Calculated properties

An O atom (neighbours Ga at 1.85 Å (which has 5 O), Ga at 1.97 Å (5 O), Zn at 2.00 Å (5 O)) in amorphous Ga-Zn oxide (Ga:Zn = 1:1) (defect-free, quenched sample 5) was studied in r2SCAN (remark: not checked against measurements; a learned potential made the glass), where its initial-state O 1s core-level binding energy shift relative to the O average in the defect-free film equals -0.63 eV. An O atom (bonded to 1 In, 2 Ga and 1 Zn; 2.80 Å from the defect) at an O vacancy holding one H (charge +1; as H on metal; the missing O was bonded to 2 In and 1 Ga; nearest metals Ga at 1.9 Å, In at 1.9 Å, In at 2.5 Å, Ga at 2.9 Å and Zn at 3.0 Å) in amorphous In-Ga-Zn-O (In:Ga:Zn = 2:3:1) was studied in r2SCAN (remark: not checked against measurements; a learned potential made the glass; without the cell's charged background, about 0.2 eV higher per unit of positive charge; with the core hole its sign may differ), where its initial-state O 1s core-level binding energy shift relative to the O average in the defect-free film equals 1.22 eV and its initial-state O 1s core-level shift (CLS) from the same atom's binding energy in the pristine structure equals 0.17 eV. An O atom (bonded to 1 In and 2 Ga; 3.43 Å from the defect) at interstitial H (charge -1; as H on metal; nearest metals In at 1.7 Å, Ga at 2.7 Å, In at 2.8 Å, Ga at 2.8 Å and Ga at 3.4 Å) in a-In-Ga-O (cation ratio In:Ga = 1:1) was studied in r2SCAN (remark: not checked against measurements; a learned potential made the glass; usually not the lowest form at this charge; without the cell's charged background, about 0.2 eV higher per unit of positive charge; with the core hole its sign may differ), where its initial-state O 1s core-level binding energy shift relative to the O average in the defect-free film equals 0.54 eV and its initial-state O 1s core-level shift (CLS) from the same atom's binding energy in the pristine structure equals 0.06 eV. Within r2SCAN, an O atom (bonded to 3 Ga; 3.09 Å from the defect) at an O vacancy with one H 2.4 Å away (charge -1; as H on metal; the missing O was bonded to 3 Ga; the metals nearest to the vacant site are Ga at 1.5 Å, Ga at 1.7 Å, Ga at 2.1 Å, Ga at 3.1 Å and Zn at 3.4 Å) in a-Ga-Zn-O (cation ratio Ga:Zn = 5:1) (remark: not checked against measurements; a learned potential made the glass; metals trap two of the electrons; without the cell's charged background, about 0.2 eV higher per unit of positive charge; with the core hole its sign may differ) is found to have an initial-state O 1s core-level binding energy shift relative to the O average in the defect-free film of -0.12 eV and an initial-state O 1s core-level shift (CLS) from the same atom's binding energy in the pristine structure of -0.11 eV. Within r2SCAN, an O atom (bonded to 3 Ga; 2.65 Å from the defect) at an O vacancy holding one H (charge -1; as H on metal; the missing O was bonded to 3 Ga; nearest metals Ga at 2.0 Å, Ga at 2.0 Å, Ga at 2.6 Å, Ga at 2.7 Å and Ga at 3.0 Å) in amorphous Ga2O3 (a-Ga2O3) (remark: not checked against measurements; a learned potential made the glass; metals trap two of the electrons; without the cell's charged background, about 0.2 eV higher per unit of positive charge; with the core hole its sign may differ) is found to have an initial-state O 1s core-level binding energy shift relative to the O average in the defect-free film of -0.47 eV and an initial-state O 1s core-level shift (CLS) from the same atom's binding energy in the pristine structure of -0.05 eV. Within r2SCAN, an O atom (bonded to 3 In and 1 Ga; 3.56 Å from the defect) at interstitial H (charge +1; as a hydroxyl; nearest metals In at 2.6 Å, Ga at 2.6 Å, Ga at 2.7 Å, In at 2.9 Å and In at 2.9 Å) in a-In-Ga-O (cation ratio In:Ga = 3:1) (remark: not checked against measurements; a learned potential made the glass; without the cell's charged background, about 0.2 eV higher per unit of positive charge; with the core hole its sign may differ) is found to have an initial-state O 1s core-level binding energy shift relative to the O average in the defect-free film of 1.06 eV and an initial-state O 1s core-level shift (CLS) from the same atom's binding energy in the pristine structure of 0.11 eV. Within r2SCAN, an O atom (bonded to 1 In, 1 Ga and 2 Zn; 2.97 Å from the defect) at an O vacancy (charge 0; the missing O was bonded to 1 In, 1 Ga and 1 Zn; nearest metals Ga at 1.7 Å, Zn at 1.9 Å, In at 2.4 Å, Zn at 3.0 Å and Zn at 3.5 Å) in amorphous In-Ga-Zn oxide (In:Ga:Zn = 4:2:3) (remark: not checked against measurements; a learned potential made the glass; with the core hole its sign may differ) is found to have an initial-state O 1s core-level binding energy shift relative to the O average in the defect-free film of -0.46 eV and an initial-state O 1s core-level shift (CLS) from the same atom's binding energy in the pristine structure of 0.12 eV. An O atom (bonded to 3 Ga; 2.73 Å from the defect) at an O vacancy with one H 3.1 Å away (charge -1; as H on metal; the missing O was bonded to 3 Ga; the metals nearest to the vacant site are Ga at 1.6 Å, Ga at 2.3 Å, Ga at 2.6 Å, Ga at 3.0 Å and Zn at 3.2 Å) in amorphous In-Ga-Zn-O (In:Ga:Zn = 1:4:1) was studied in r2SCAN (remark: not checked against measurements; a learned potential made the glass; it may ionize in a larger cell; metals trap two of the electrons, and in HSE06 such forms are almost never as stable as charge +1; includes a lasting rearrangement of the glass; without the cell's charged background, about 0.2 eV higher per unit of positive charge; with the core hole its sign may differ), where its initial-state O 1s core-level binding energy shift relative to the O average in the defect-free film equals -0.15 eV and its initial-state O 1s core-level shift (CLS) from the same atom's binding energy in the pristine structure equals -0.23 eV. An O atom (neighbours Zn at 1.95 Å (which has 4 O), Zn at 1.96 Å (4 O), Zn at 2.01 Å (4 O), Zn at 2.07 Å (4 O)) in a-Ga-Zn-O (cation ratio Ga:Zn = 1:5) (defect-free, quenched sample 6) was studied in r2SCAN (remark: not checked against measurements; a learned potential made the glass), where its initial-state O 1s core-level binding energy shift relative to the O average in the defect-free film equals -0.02 eV. An O atom (bonded to 4 In; 3.44 Å from the defect) at an O vacancy holding two H (charge 0; as two H on metals; the missing O was bonded to 3 In; nearest metals In at 2.2 Å, In at 2.3 Å, In at 2.4 Å, In at 3.2 Å and In at 3.2 Å) in amorphous In2O3 was studied in r2SCAN (remark: not checked against measurements; a learned potential made the glass; with the core hole its sign may differ), where its initial-state O 1s core-level binding energy shift relative to the O average in the defect-free film equals -0.10 eV and its initial-state O 1s core-level shift (CLS) from the same atom's binding energy in the pristine structure equals 0.14 eV. An O atom (bonded to 1 Ga and 3 Zn; to 1 Ga and 2 Zn without the defect; 2.57 Å from the defect) at an O vacancy with one H 2.6 Å away (charge -1; as H on metal; the missing O was bonded to 2 In and 2 Zn; the metals nearest to the vacant site are In at 1.6 Å, In at 2.0 Å, Zn at 2.2 Å, Zn at 2.3 Å and Ga at 3.4 Å) in reduced-density amorphous InGaZnO4 (ρ = 5.24 g cm⁻³) was studied in r2SCAN (remark: not checked against measurements; a learned potential made the glass; metals trap two of the electrons, and in HSE06 such forms are almost never as stable as charge +1; without the cell's charged background, about 0.2 eV higher per unit of positive charge; with the core hole its sign may differ), where its initial-state O 1s core-level binding energy shift relative to the O average in the defect-free film equals 0.20 eV and its initial-state O 1s core-level shift (CLS) from the same atom's binding energy in the pristine structure equals 0.23 eV. Within r2SCAN, an O atom (bonded to 1 In and 3 Zn; 2.62 Å from the defect) at an O vacancy holding one H (charge -1; as H on metal; the missing O was bonded to 2 In and 2 Zn; nearest metals Zn at 1.7 Å, Zn at 2.0 Å, In at 2.1 Å, In at 2.1 Å and In at 3.1 Å) in amorphous In-Ga-Zn oxide (In:Ga:Zn = 1:1:2) (remark: not checked against measurements; a learned potential made the glass; it may ionize in a larger cell; metals trap two of the electrons, and in HSE06 such forms are almost never as stable as charge +1; without the cell's charged background, about 0.2 eV higher per unit of positive charge; with the core hole its sign may differ) is found to have an initial-state O 1s core-level binding energy shift relative to the O average in the defect-free film of -0.10 eV and an initial-state O 1s core-level shift (CLS) from the same atom's binding energy in the pristine structure of -0.43 eV. An O atom (bonded to 3 In; 3.25 Å from the defect) at an O vacancy (charge 0; the missing O was bonded to 3 In; nearest metals In at 1.8 Å, In at 1.9 Å, In at 2.4 Å, Zn at 3.0 Å and In at 3.8 Å) in a-In-Zn-O (cation ratio In:Zn = 5:1) was studied in r2SCAN (remark: not checked against measurements; a learned potential made the glass; with the core hole its sign may differ), where its initial-state O 1s core-level binding energy shift relative to the O average in the defect-free film equals -0.53 eV and its initial-state O 1s core-level shift (CLS) from the same atom's binding energy in the pristine structure equals 0.00 eV. Within r2SCAN, an O atom (bonded to 3 In and 1 Zn; to 2 In and 1 Zn without the defect; 2.60 Å from the defect) at an O vacancy holding one H (charge +1; as H on metal; the missing O was bonded to 3 In and 1 Zn; nearest metals Zn at 2.0 Å, In at 2.1 Å, In at 2.2 Å, In at 2.8 Å and In at 3.5 Å) in a-In-Zn-O (cation ratio In:Zn = 2:1) (remark: not checked against measurements; a learned potential made the glass; without the cell's charged background, about 0.2 eV higher per unit of positive charge; with the core hole its sign may differ) is found to have an initial-state O 1s core-level binding energy shift relative to the O average in the defect-free film of 0.08 eV and an initial-state O 1s core-level shift (CLS) from the same atom's binding energy in the pristine structure of 0.24 eV. Within r2SCAN, an O atom (bonded to 1 In, 1 Ga and 2 Zn; 3.88 Å from the defect) at interstitial H (charge +1; as a hydroxyl; nearest metals In at 2.5 Å, Zn at 2.5 Å, Zn at 2.8 Å, In at 2.9 Å and In at 3.0 Å) in amorphous In-Ga-Zn-O (In:Ga:Zn = 3:2:1) (remark: not checked against measurements; a learned potential made the glass; without the cell's charged background, about 0.2 eV higher per unit of positive charge; with the core hole its sign may differ) is found to have an initial-state O 1s core-level binding energy shift relative to the O average in the defect-free film of 0.53 eV and an initial-state O 1s core-level shift (CLS) from the same atom's binding energy in the pristine structure of 0.19 eV. An O atom (bonded to 2 Ga and 1 Zn; 3.57 Å from the defect) at interstitial H (charge +1; as a hydroxyl; nearest metals Zn at 2.4 Å, Zn at 2.5 Å, Ga at 2.6 Å, Zn at 2.7 Å and Ga at 3.4 Å) in a-Ga-Zn-O (cation ratio Ga:Zn = 1:2) was studied in r2SCAN (remark: not checked against measurements; a learned potential made the glass; includes a lasting rearrangement of the glass; without the cell's charged background, about 0.2 eV higher per unit of positive charge; with the core hole its sign may differ), where its initial-state O 1s core-level binding energy shift relative to the O average in the defect-free film equals 0.17 eV and its initial-state O 1s core-level shift (CLS) from the same atom's binding energy in the pristine structure equals -0.09 eV. An O atom (bonded to 2 In and 2 Ga; to 1 In and 2 Ga without the defect; 3.65 Å from the defect) at an O vacancy holding two H (charge +2; as one H on metal and a hydroxyl; the missing O was bonded to 2 In and 2 Zn; nearest metals In at 1.9 Å, Zn at 2.1 Å, Zn at 2.2 Å, In at 2.6 Å and Zn at 3.7 Å) in amorphous In-Ga-Zn-O (In:Ga:Zn = 5:1:3) was studied in r2SCAN (remark: not checked against measurements; a learned potential made the glass; without the cell's charged background, about 0.2 eV higher per unit of positive charge; with the core hole its sign may differ), where its initial-state O 1s core-level binding energy shift relative to the O average in the defect-free film equals 0.01 eV and its initial-state O 1s core-level shift (CLS) from the same atom's binding energy in the pristine structure equals 0.28 eV. Within r2SCAN, an O atom (bonded to 3 Ga; 2.05 Å from the defect) at interstitial H (charge +1; as a hydroxyl; nearest metals Ga at 2.5 Å, In at 2.6 Å, Ga at 2.7 Å, Ga at 2.8 Å and In at 3.2 Å) in a-In-Ga-O (cation ratio In:Ga = 1:2) (remark: not checked against measurements; a learned potential made the glass; without the cell's charged background, about 0.2 eV higher per unit of positive charge; with the core hole its sign may differ) is found to have an initial-state O 1s core-level binding energy shift relative to the O average in the defect-free film of 0.53 eV and an initial-state O 1s core-level shift (CLS) from the same atom's binding energy in the pristine structure of 0.33 eV. Within r2SCAN, an O atom (bonded to 3 In and 1 Zn; 2.87 Å from the defect) at an O vacancy holding one H (charge +1; as H on metal; the missing O was bonded to 4 In; nearest metals In at 2.1 Å, In at 2.2 Å, In at 2.3 Å, In at 2.8 Å and In at 3.8 Å) in amorphous In-Ga-Zn-O (In:Ga:Zn = 4:1:1) (remark: not checked against measurements; a learned potential made the glass; without the cell's charged background, about 0.2 eV higher per unit of positive charge; with the core hole its sign may differ) is found to have an initial-state O 1s core-level binding energy shift relative to the O average in the defect-free film of 0.07 eV and an initial-state O 1s core-level shift (CLS) from the same atom's binding energy in the pristine structure of 0.28 eV. An O atom (bonded to 1 In, 1 Ga and 1 Zn; 2.87 Å from the defect) at interstitial H (charge -1; as a hydroxyl; nearest metals Ga at 2.3 Å, Zn at 2.4 Å, In at 2.9 Å, Zn at 3.1 Å and In at 3.3 Å) in amorphous In-Ga-Zn-O (In:Ga:Zn = 2:1:2) was studied in r2SCAN (remark: not checked against measurements; a learned potential made the glass; the structure isn't a minimum in HSE06; metals trap two of the electrons, and in HSE06 such forms are almost never as stable as charge +1; includes a lasting rearrangement of the glass; without the cell's charged background, about 0.2 eV higher per unit of positive charge; with the core hole its sign may differ), where its initial-state O 1s core-level binding energy shift relative to the O average in the defect-free film equals -0.17 eV and its initial-state O 1s core-level shift (CLS) from the same atom's binding energy in the pristine structure equals 0.03 eV. An O atom (bonded to 1 In and 3 Zn; 3.71 Å from the defect) at an O vacancy holding one H (charge -1; as H on metal; the missing O was bonded to 1 In and 3 Zn; nearest metals Zn at 1.7 Å, Zn at 1.9 Å, In at 2.1 Å, Zn at 2.6 Å and Zn at 2.9 Å) in amorphous In-Zn oxide (In:Zn = 1:5) was studied in r2SCAN (remark: not checked against measurements; a learned potential made the glass; it may ionize in a larger cell; metals trap two of the electrons, and in HSE06 such forms are almost never as stable as charge +1; without the cell's charged background, about 0.2 eV higher per unit of positive charge; with the core hole its sign may differ), where its initial-state O 1s core-level binding energy shift relative to the O average in the defect-free film equals -0.70 eV and its initial-state O 1s core-level shift (CLS) from the same atom's binding energy in the pristine structure equals -0.06 eV. Within r2SCAN, an O atom (bonded to 1 In and 3 Zn; 2.81 Å from the defect) at interstitial H (charge +1; as a hydroxyl; nearest metals Zn at 2.3 Å, Zn at 2.4 Å, In at 2.5 Å, Zn at 2.5 Å and Zn at 2.6 Å) in amorphous In-Zn oxide (In:Zn = 1:2) (remark: not checked against measurements; a learned potential made the glass; without the cell's charged background, about 0.2 eV higher per unit of positive charge; with the core hole its sign may differ) is found to have an initial-state O 1s core-level binding energy shift relative to the O average in the defect-free film of -0.30 eV and an initial-state O 1s core-level shift (CLS) from the same atom's binding energy in the pristine structure of 0.09 eV. An O atom (bonded to 1 In, 1 Ga and 2 Zn; 3.15 Å from the defect) at an O vacancy (charge 0; the missing O was bonded to 1 In and 2 Ga; nearest metals Ga at 1.5 Å, Ga at 1.8 Å, In at 2.9 Å, In at 2.9 Å and Zn at 3.2 Å) in amorphous In-Ga-Zn-O (In:Ga:Zn = 1:2:1) was studied in r2SCAN (remark: not checked against measurements; a learned potential made the glass; with the core hole its sign may differ), where its initial-state O 1s core-level binding energy shift relative to the O average in the defect-free film equals -0.11 eV and its initial-state O 1s core-level shift (CLS) from the same atom's binding energy in the pristine structure equals -0.20 eV. An O atom (bonded to 4 In; 2.55 Å from the defect) at interstitial H (charge -1; as H on metal; nearest metals Zn at 1.7 Å, In at 1.9 Å, In at 2.2 Å, In at 2.8 Å and In at 3.2 Å) in amorphous In-Ga-Zn-O (In:Ga:Zn = 3:1:2) was studied in r2SCAN (remark: not checked against measurements; a learned potential made the glass; usually not the lowest form at this charge; without the cell's charged background, about 0.2 eV higher per unit of positive charge; with the core hole its sign may differ), where its initial-state O 1s core-level binding energy shift relative to the O average in the defect-free film equals -0.29 eV and its initial-state O 1s core-level shift (CLS) from the same atom's binding energy in the pristine structure equals -0.26 eV. Within r2SCAN, an O atom (bonded to 3 Ga; 2.46 Å from the defect) at an O vacancy with two H 3.9 and 4.1 Å away (charge 0; as two H on metals; the missing O was bonded to 3 Ga; the metals nearest to the vacant site are Ga at 2.1 Å, Ga at 2.1 Å, Ga at 2.8 Å, Ga at 2.9 Å and Ga at 2.9 Å) in a-In-Ga-O (cation ratio In:Ga = 1:5) (remark: not checked against measurements; a learned potential made the glass; includes a lasting rearrangement of the glass; with the core hole its sign may differ) is found to have an initial-state O 1s core-level binding energy shift relative to the O average in the defect-free film of 0.17 eV and an initial-state O 1s core-level shift (CLS) from the same atom's binding energy in the pristine structure of -0.15 eV. An O atom (bonded to 1 In and 2 Zn; 3.13 Å from the defect) at interstitial H (charge +1; as a hydroxyl; nearest metals In at 2.5 Å, Zn at 2.6 Å, In at 2.6 Å, Zn at 2.7 Å and Zn at 2.8 Å) in amorphous In-Ga-Zn-O (In:Ga:Zn = 2:1:3) was studied in r2SCAN (remark: not checked against measurements; a learned potential made the glass; without the cell's charged background, about 0.2 eV higher per unit of positive charge; with the core hole its sign may differ), where its initial-state O 1s core-level binding energy shift relative to the O average in the defect-free film equals -0.39 eV and its initial-state O 1s core-level shift (CLS) from the same atom's binding energy in the pristine structure equals 0.06 eV. Within r2SCAN, an O atom (bonded to 2 In and 1 Ga; 2.80 Å from the defect) at an O vacancy holding one H (charge +1; as H on metal; the missing O was bonded to 2 In and 1 Ga; nearest metals Ga at 1.9 Å, In at 2.3 Å, In at 2.6 Å, In at 3.2 Å and In at 3.4 Å) in amorphous In-Ga oxide (In:Ga = 2:1) (remark: not checked against measurements; a learned potential made the glass; without the cell's charged background, about 0.2 eV higher per unit of positive charge; with the core hole its sign may differ) is found to have an initial-state O 1s core-level binding energy shift relative to the O average in the defect-free film of -0.14 eV and an initial-state O 1s core-level shift (CLS) from the same atom's binding energy in the pristine structure of 0.20 eV. An O atom (bonded to 1 In and 2 Zn; 3.15 Å from the defect) at an O vacancy holding one H (charge -1; as H on metal; the missing O was bonded to 1 Ga and 2 Zn; nearest metals Zn at 1.6 Å, Ga at 1.6 Å, Zn at 2.6 Å, Zn at 2.7 Å and Zn at 3.4 Å) in amorphous In-Ga-Zn-O (In:Ga:Zn = 2:1:1) was studied in r2SCAN (remark: not checked against measurements; a learned potential made the glass; it may ionize in a larger cell; metals trap two of the electrons, and in HSE06 such forms are almost never as stable as charge +1; without the cell's charged background, about 0.2 eV higher per unit of positive charge; with the core hole its sign may differ), where its initial-state O 1s core-level binding energy shift relative to the O average in the defect-free film equals -0.67 eV and its initial-state O 1s core-level shift (CLS) from the same atom's binding energy in the pristine structure equals 0.13 eV. An O atom (bonded to 2 In and 2 Zn; 3.37 Å from the defect) at an O vacancy holding one H (charge +1; as H on metal; the missing O was bonded to 2 In and 2 Zn; nearest metals In at 1.9 Å, Zn at 2.0 Å, Zn at 2.2 Å, In at 3.0 Å and Ga at 3.0 Å) in amorphous In-Ga-Zn-O (In:Ga:Zn = 1:1:4) was studied in r2SCAN (remark: not checked against measurements; a learned potential made the glass; without the cell's charged background, about 0.2 eV higher per unit of positive charge; with the core hole its sign may differ), where its initial-state O 1s core-level binding energy shift relative to the O average in the defect-free film equals -0.12 eV and its initial-state O 1s core-level shift (CLS) from the same atom's binding energy in the pristine structure equals 0.06 eV. An O atom (bonded to 3 In; 3.23 Å from the defect) at an O vacancy with one H 2.3 Å away (charge -1; as H on metal; the missing O was bonded to 3 In; the metals nearest to the vacant site are In at 1.5 Å, In at 1.9 Å, In at 2.3 Å, In at 3.1 Å and In at 3.5 Å) in amorphous In-Ga-Zn oxide (In:Ga:Zn = 10:1:1) was studied in r2SCAN (remark: not checked against measurements; a learned potential made the glass; it may ionize in a larger cell; metals trap two of the electrons, and in HSE06 such forms are almost never as stable as charge +1; without the cell's charged background, about 0.2 eV higher per unit of positive charge; with the core hole its sign may differ), where its initial-state O 1s core-level binding energy shift relative to the O average in the defect-free film equals -0.46 eV and its initial-state O 1s core-level shift (CLS) from the same atom's binding energy in the pristine structure equals 0.00 eV.